Simulation summary

According to HSE06 on r2SCAN geometries, an O atom (bonded to 4 In at 2.08 to 2.40 Å) in amorphous In-Ga mixed oxide with a molar In-to-Ga ratio of 3:1 (defect-free quenched configuration #7) (remark: such values missed their lab check; a learned potential made the glass) has a quadrupole coupling C_Q of ¹⁷O of 2.61 MHz.
According to HSE06 on r2SCAN geometries, an O atom (bonded to 2 Ga and 1 Zn; 2.61 Å from the defect) at an O vacancy holding one H (charge +1; as H on metal; the missing O was bonded to 2 Ga and 1 Zn; nearest metals Ga at 1.8 Å, Ga at 2.2 Å, Zn at 2.4 Å, Ga at 2.9 Å and Ga at 3.1 Å) in amorphous Ga-Zn mixed oxide with a molar Ga-to-Zn ratio of 5:1 (remark: such values missed their lab check; a learned potential made the glass) has a quadrupole coupling C_Q of ¹⁷O of 3.43 MHz.
At the LAK on r2SCAN geometries level, an O atom (bonded to 2 In, 1 Ga and 1 Zn; 3.34 Å from the defect) at an O vacancy (charge 0; the missing O was bonded to 4 In; nearest metals In at 2.0 Å, In at 2.1 Å, In at 2.2 Å, In at 2.6 Å and Ga at 3.5 Å) in amorphous In-Ga-Zn oxide (In:Ga:Zn = 3:1:2) (remark: such values missed their lab check; a learned potential made the glass; includes a lasting rearrangement of the glass) shows a quadrupole coupling C_Q of ¹⁷O of -2.53 MHz.
At the DFT-r2SCAN level, an O atom (bonded to 2 In and 2 Zn; 2.92 Å from the defect) at an O vacancy holding one H (charge +1; as H on metal; the missing O was bonded to 3 In and 1 Zn; nearest metals Zn at 2.0 Å, In at 2.3 Å, In at 2.4 Å, In at 2.8 Å and In at 2.8 Å) in amorphous InGaZnO_x (In/Ga/Zn molar ratio 5/1/6) (remark: such values missed their lab check; a learned potential made the glass; the sign means little, as η is near 1) shows a quadrupole coupling C_Q of ¹⁷O of 2.26 MHz and a field-gradient asymmetry η of 0.91.
According to HSE06 on r2SCAN geometries, an O atom (bonded to 3 In; 3.69 Å from the defect) at interstitial H (charge -1; as a hydroxyl; nearest metals In at 2.6 Å, In at 2.8 Å, In at 2.8 Å, In at 2.8 Å and In at 3.2 Å) in amorphous In-Zn oxide (In:Zn = 2:1) (remark: such values missed their lab check; a learned potential made the glass; it may ionize in a larger cell; metals trap two of the electrons, and in HSE06 such forms are almost never as stable as charge +1; includes a lasting rearrangement of the glass) has a quadrupole coupling C_Q of ¹⁷O of 5.02 MHz.
According to DFT-r2SCAN, an O atom (bonded to 1 In, 1 Ga and 2 Zn; 2.68 Å from the defect) at an O vacancy with one H 2.3 Å away (charge -1; as H on metal; the missing O was bonded to 1 Ga and 3 Zn; the metals nearest to the vacant site are Ga at 1.5 Å, Zn at 1.7 Å, Zn at 1.7 Å, Zn at 2.6 Å and In at 3.4 Å) in amorphous In-Ga-Zn oxide (In:Ga:Zn = 1:3:6) (remark: such values missed their lab check; a learned potential made the glass; metals trap two of the electrons, and in HSE06 such forms are almost never as stable as charge +1; the sign means little, as η is near 1) has a quadrupole coupling C_Q of ¹⁷O of 2.89 MHz and a field-gradient asymmetry η of 0.99.
At the HSE06 on r2SCAN geometries level, an O atom (bonded to 1 In and 2 Ga at 1.85 to 2.04 Å) in amorphous In-Ga mixed oxide with a molar In-to-Ga ratio of 1:5 (defect-free quenched configuration #5) (remark: such values missed their lab check; a learned potential made the glass) shows a quadrupole coupling C_Q of ¹⁷O of 6.12 MHz.
According to DFT-r2SCAN, an O atom (bonded to 2 Ga and 1 Zn; 3.61 Å from the defect) at an O vacancy with one H 2.4 Å away (charge -1; as H on metal; the missing O was bonded to 1 Ga and 2 Zn; the metals nearest to the vacant site are Ga at 1.4 Å, Zn at 1.6 Å, Zn at 1.7 Å, Ga at 3.3 Å and Ga at 3.4 Å) in amorphous Ga-Zn oxide (Ga:Zn = 1:1) (remark: such values missed their lab check; a learned potential made the glass; metals trap two of the electrons) has a quadrupole coupling C_Q of ¹⁷O of 5.36 MHz and a field-gradient asymmetry η of 0.39.